Calculated properties

At the PBEsol level, AuCuBa2As2 (space group C2/m, no. 12) (+1.5% shear strain between [010] and [100]) shows a mean distance to the nearest neighbour of 2.783 Å, a shortest distance from As to its first shell of neighbours of 2.443 Å and a longest distance from As to its first shell of neighbours of 2.623 Å.
At the r²SCAN level, Al2Ga6As5Sb3 (space group R3m, no. 160) (on the lattice of Ga6Al2P5Sb3) shows a mean distance to the nearest neighbour of 2.439 Å and a mean distance from the As site to its 4 nearest neighbours of 2.440 Å.
According to HSE06, CoNaRb2H6 (space group P-3m1, no. 164) (+2.4% shear strain between [0001] and [1-100]) has a mean distance to the nearest neighbour of 1.884 Å, a shortest distance from Rb to its first shell of neighbours of 2.811 Å and a longest distance from Rb to its first shell of neighbours of 3.014 Å.
At the r²SCAN level, Ru12Mo (space group Im-3, no. 204) (on the lattice of MoAl12) shows a mean distance to the nearest neighbour of 2.684 Å and a mean distance from the Ru site to its 11 nearest neighbours of 2.821 Å.
According to r²SCAN, Ti2PtAl3 (space group Cmmm) (+3% shear strain between [100] and [010]) has a mean distance to the nearest neighbour of 2.704 Å, a shortest distance from Pt to its first shell of neighbours of 2.686 Å and a longest distance from Pt to its first shell of neighbours of 2.830 Å.
At the r²SCAN level, Mg2Y3Sn (space group P-3m1) (on the lattice of Mg2Y3Al) shows a mean distance to the nearest neighbour of 3.155 Å and a mean distance from the Sn site to its 8 nearest neighbours of 3.220 Å.
According to r²SCAN, orthorhombic TiLaO3 (+6.75% shear strain between [010] and [001]) has a mean distance to the nearest neighbour of 2.101 Å, a shortest distance from La to its first shell of neighbours of 2.470 Å and a longest distance from La to its first shell of neighbours of 2.814 Å.
At the r²SCAN level, Co4Nb3TaP4 (space group Pm, no. 6) (+6.75% shear strain between [100] and [001]) shows a mean distance to the nearest neighbour of 2.325 Å, a shortest distance from Nb to its first shell of neighbours of 2.485 Å and a longest distance from Nb to its first shell of neighbours of 3.029 Å.
At the rev-vdW-DF2 level, SnGe3Se2Te2 (space group Pm) (+4.5% shear strain between [010] and [001]) shows a mean distance to the nearest neighbour of 2.701 Å, a shortest distance from Ge to its first shell of neighbours of 2.574 Å and a longest distance from Ge to its first shell of neighbours of 3.301 Å.
According to PBEsol, YCo5 (space group P6/mmm) (+2% uniaxial strain along [11-20], other dimensions held) has a mean distance to the nearest neighbour of 2.463 Å, a shortest distance from Co to its first shell of neighbours of 2.381 Å and a longest distance from Co to its first shell of neighbours of 2.463 Å.
At the PBEsol level, a sheet of NiCl2 shows a mean distance to the nearest neighbour of 2.357 Å, a height between the outermost atoms of 2.579 Å, a lattice constant a of 3.417 Å and a mean distance from the Ni site to its 4 nearest neighbours of 2.357 Å.
According to r²SCAN, GaInN2 (space group R3m, no. 160) (+1.2% shear strain between [11-20] and [1-100]) has a mean distance to the nearest neighbour of 1.995 Å, a shortest distance from Ga to its first shell of neighbours of 1.923 Å and a longest distance from Ga to its first shell of neighbours of 2.037 Å.
At the HSE06 level, Al2GaYN4 (space group C2/m, no. 12) (on the lattice of InGaAl2N4) shows a mean distance to the nearest neighbour of 2.021 Å and a mean distance from the Y site to its 6 nearest neighbours of 2.261 Å.
At the r²SCAN level, PbNiTi (space group F-43m, no. 216) (on the lattice of TiPtPb) shows a mean distance to the nearest neighbour of 2.727 Å and a mean distance from the Ni site to its 8 nearest neighbours of 2.727 Å.
At the r²SCAN level, Co5IrMo2 (space group Amm2, no. 38) (+0.75% shear strain between [010] and [100]) shows a mean distance to the nearest neighbour of 2.510 Å and a shortest distance from Mo to its first shell of neighbours of 2.480 Å.
According to PBEsol, InAg2Cu3 (space group C2, no. 5) (on the lattice of Ag2Au3In) has a mean distance to the nearest neighbour of 2.796 Å and a mean distance from the Cu site to its 12 nearest neighbours of 2.908 Å.
According to PBEsol, KLaF4 (space group P4/mmm, no. 123) (on the lattice of LaAgF4) has a mean distance to the nearest neighbour of 2.424 Å and a mean distance from the K site to its 8 nearest neighbours of 2.561 Å.
At the r²SCAN level, W2ZnY2Pb2O12 (space group R-3, no. 148) (+1% biaxial strain in the (0001) plane, other dimensions held) shows a mean distance to the nearest neighbour of 2.041 Å, a shortest distance from Pb to its first shell of neighbours of 2.539 Å and a longest distance from Pb to its first shell of neighbours of 2.563 Å.
According to r²SCAN, NiCoSi2 (space group Pmn21, no. 31) (+5.4% shear strain between [010] and [001]) has a mean distance to the nearest neighbour of 2.247 Å, a shortest distance from Co to its first shell of neighbours of 2.195 Å and a longest distance from Co to its first shell of neighbours of 2.401 Å.
At the r²SCAN level, AlGaPd2Cd4 (space group P-6m2, no. 187) (on the lattice of Mg4Pd2GaAl) shows a mean distance to the nearest neighbour of 2.680 Å and a mean distance from the Cd site to its 11 nearest neighbours of 2.908 Å.
According to PBEsol, Cs2PtF6 (space group Fm-3m) (on the lattice of Cs2NiF6) has a mean distance to the nearest neighbour of 2.214 Å and a mean distance from the Pt site to its 6 nearest neighbours of 1.952 Å.
According to PBEsol, NiRb2F4 (space group I4/mmm, no. 139) (spins up-up-down) has a mean distance to the nearest neighbour of 2.243 Å.
According to r²SCAN, Sc3InAlN5 (space group R3m) (+1.5% biaxial strain in the (10-10) plane, other dimensions held) has a mean distance to the nearest neighbour of 2.220 Å, a shortest distance from In to its first shell of neighbours of 2.310 Å and a longest distance from In to its first shell of neighbours of 2.320 Å.
At the HSE06 level, GaZnAgS3 (space group Cm, no. 8) (+2% biaxial strain in the (001) plane, other dimensions held) shows a mean distance to the nearest neighbour of 2.348 Å, a shortest distance from Zn to its first shell of neighbours of 2.331 Å and a longest distance from Zn to its first shell of neighbours of 2.450 Å.
At the HSE06 level, Sc2Te3 (space group Fddd, no. 70) (+2.4% shear strain between [100] and [001]) shows a mean distance to the nearest neighbour of 2.894 Å, a shortest distance from Te to its first shell of neighbours of 2.886 Å and a longest distance from Te to its first shell of neighbours of 2.984 Å.
According to r²SCAN, GaBaBO4 (space group Pnma, no. 62) (on the lattice of PbGaBO4) has a mean distance to the nearest neighbour of 1.666 Å and a mean distance from the Ba site to its 4 nearest neighbours of 2.609 Å.
According to HSE06, a sheet of Hf3TiS8 (+1.5% biaxial strain in its plane) has a mean distance to the nearest neighbour of 2.505 Å, a height between the outermost atoms of 2.885 Å, a shortest distance from S to its first shell of neighbours of 2.435 Å and a longest distance from S to its first shell of neighbours of 2.572 Å.
At the r²SCAN level, SnPd5As2 (space group Immm, no. 71) (on the lattice of Ni5SnAs2) shows a mean distance to the nearest neighbour of 2.328 Å and a mean distance from the Pd site to its first shell of neighbours of 2.577 Å.
At the r²SCAN level, Sn4GaCu3Sr2 (space group P-4m2, no. 115) (on the lattice of Sr2Ag3GaSn4) shows a mean distance to the nearest neighbour of 2.938 Å and a mean distance from the Cu site to its first shell of neighbours of 2.805 Å.
At the HSE06 level, Li4BaAs2 (space group R-3m, no. 166) (on the lattice of BaLi4Sb2) shows a mean distance to the nearest neighbour of 2.866 Å and a mean distance from the As site to its 7 nearest neighbours of 2.877 Å.
According to r²SCAN, Hf3B2 (space group P4/mbm, no. 127) (on the lattice of Ta3B2) has a mean distance to the nearest neighbour of 2.190 Å and a mean distance from the Hf site to its first shell of neighbours of 2.593 Å.
According to HSE06+D3, Al2Ca2S5 (space group P-3m1, no. 164) (on the lattice of Ca2Al2Se5) has a mean distance to the nearest neighbour of 2.436 Å and a mean distance from the S site to its first shell of neighbours of 2.580 Å.